Simulation summary

Crystal; Space group; Method; Bulk modulus B [GPa]
Ge₂SnN₄; R3m; PBE; 186